Computed values

Q: What does PBEsol give for Cu2InMnSe4 (I-42m) (remark: without LO-TO splitting)?
A: The top zone-centre optical mode is 259 cm⁻¹.

Q: What does PBEsol give for trirutile MgTa<sub>2</sub>O<sub>6</sub> (+1.5% biaxial strain in the (001) plane) (remark: without LO-TO splitting)?
A: The top zone-centre optical mode is 854 cm⁻¹.

Q: What does SevenNet-l3i5 (machine-learned potential) give for Ba<sub>2</sub>MgIn<sub>3</sub> (Cm, No. 8) (+1.5% biaxial strain in the (001) plane, other dimensions held) (remark: without LO-TO splitting)?
A: The top zone-centre optical mode is 180 cm⁻¹.

Task: estimate the PBEsol result for Ga<sub>3</sub>AlN<sub>3</sub>As (R3m, No. 160) (remark: without LO-TO splitting).
Answer: top zone-centre optical mode 563 cm⁻¹

Q: What does rVV10 give for TiTe<sub>3</sub> (P2<sub>1</sub>/m, No. 11) (at 4 GPa) (remark: without LO-TO splitting)?
A: The top zone-centre optical mode is 256 cm⁻¹.

Q: What does PBEsol give for In<sub>3</sub>GaPSb<sub>3</sub> (R3m, No. 160) (at 0.5 GPa) (remark: without LO-TO splitting)?
A: The top zone-centre optical mode is 299 cm⁻¹.

Q: What does PET-MAD-S 1.6 (machine-learned potential) give for CsRbAu<sub>2</sub>Br<sub>2</sub>F<sub>4</sub> (Cm, No. 8) (remark: without LO-TO splitting)?
A: The top zone-centre optical mode is 581 cm⁻¹.

Task: estimate the PET-OMat-S (machine-learned potential) result for Sc2In2AlN5 (R3m) (remark: without LO-TO splitting).
Answer: top zone-centre optical mode 642 cm⁻¹

Q: What does r2SCAN give for Ta<sub>2</sub>WMo (Fm-3m, No. 225) (remark: without LO-TO splitting)?
A: The top zone-centre optical mode is 220 cm⁻¹.

Task: estimate the r2SCAN result for NaPbIrH<sub>6</sub> (P3m1, No. 156) (remark: without LO-TO splitting).
Answer: top zone-centre optical mode 2067 cm⁻¹

Task: estimate the HSE06 result for MgAu<sub>2</sub>SiSe<sub>4</sub> (I-42m, No. 121) (remark: without LO-TO splitting).
Answer: top zone-centre optical mode 404 cm⁻¹

Q: What does r²SCAN+D3(BJ) give for Li<sub>2</sub>InGaTe<sub>4</sub> (I-4, No. 82) (remark: without LO-TO splitting)?
A: The top zone-centre optical mode is 341 cm⁻¹.

Task: estimate the PET-OMat-S (machine-learned potential) result for Ti2Sn (P63/mmc) (-3% biaxial strain in the (0001) plane) (remark: without LO-TO splitting).
Answer: top zone-centre optical mode 285 cm⁻¹

Task: estimate the LDA result for HgO2 (Pa-3) (remark: without LO-TO splitting).
Answer: top zone-centre optical mode 796 cm⁻¹

Q: What does r²SCAN+rVV10 give for GeSb<sub>2</sub>S<sub>2</sub>Te<sub>2</sub> (R3m, No. 160) (remark: without LO-TO splitting)?
A: The top zone-centre optical mode is 249 cm⁻¹.

Task: estimate the PBEsol result for monoclinic Ba<sub>2</sub>BiTaO<sub>6</sub> (+2% uniaxial strain along [001]) (remark: without LO-TO splitting).
Answer: top zone-centre optical mode 750 cm⁻¹